| Formula | Symmetry | Case | Method | Remark | Result | measured |
|---|---|---|---|---|---|---|
| delta-MoN | P63mc | - | optB88-vdW | - | density of states within about 0.4 eV of the Fermi level 0.386 states/eV per atom | - |
| Sr3ScTi2O9 | P-3m1 | neutral Sr vacancy (site 2 of 2), 30-atom cell, from the pure elements | PET-OMAD-S (machine-learned potential) | - | formation energy 9.42 eV | - |
| TaRu3Ge2 | P4/mmm | - | OFR2 | doubtful: it includes the strain energy of another functional's geometry | formation energy -0.25 eV per atom | - |
| Ag4In2SbAsSe8 | Cm | - | r2SCAN | - | volume 27.9 Å³ per atom | - |
| BiSbSe2Te | R3m | nanosheet, 1 ML | LDA | doubtful: it includes the strain energy of another functional's geometry | formation energy -0.16 eV per atom | - |
| Zr2O | Pnnm | - | HSE06 | - | density of states within about 0.2 eV of the Fermi level 0.282 states/eV per atom | - |
| AlB3As4 | R3m | - | SG4 | - | density of states within about 0.2 eV of the Fermi level 0.059 states/eV per atom | - |
| In2AlAs3 | Pm | substitutional Fe impurity at the Al site (site 1 of 2), 1 out of 4 | PBEsol+SOC | doubtful: the moment doesn't fit the electron count, so bands are partly filled on this k-mesh | net spin moment of the cell 4.136 μB; largest spin moment on one atom 3.203 μB; largest orbital moment on one atom, in size 0.115 μB | - |
| 6H-SiC | P63mc | Mo substituting for Si (site 1 of 3), 4.17% Mo | r2SCAN | - | calculated widest gap near the Fermi level 0.861 eV; calculated gap between filled and empty levels 0.284 eV | undoped SiC (6H, P63mc): band gap = 3.0 eV (300 K) |
| V2Ru3In | P4/mmm | neutral In-on-V antisite, 24-atom cell | PBEsol | - | mean outward shift of the defect site's first shell of neighbours 0.084 Å; largest shift of a host atom 0.096 Å | - |
| RaS2 | C2/c | (010) surface, 9.6 Å film | r2SCAN | - | ionization energy 4.44 eV | - |
| CuGeAsTe | R3m | neutral vacant Ge site, 28-atom simulation cell, with respect to the elemental phases | PBEsol | - | formation energy 1.00 eV | - |
| Ti3AlC | R-3m | substitutional Sn impurity at the Al site, 1 out of 7 | PET-MAD-S 1.6 (machine-learned potential) | - | substitution energy -0.34 eV | - |
| Sr2Ca2Mg2P2BiSb | Cm | - | SevenNet-l3i5 (machine-learned potential) | - | bulk modulus 39 GPa | - |
| GdRu2B2 | Fddd | (010) surface, 8.9 Å film | HSE06 | - | magnetic moment 1.38 μB per atom | - |
| Cu2CdSiSe4 | Aem2 | - | PET-MAD-S 1.6 (machine-learned potential) | - | shear modulus (Hill average) 19.21 GPa; Young's modulus (Hill average) 51.79 GPa; highest zone-centre vibration of the computed cell 409.3 cm⁻¹; Poisson's ratio (Hill average) 0.348; longitudinal speed of sound in a polycrystal 3.946 km/s; transverse speed of sound in a polycrystal 1.904 km/s | - |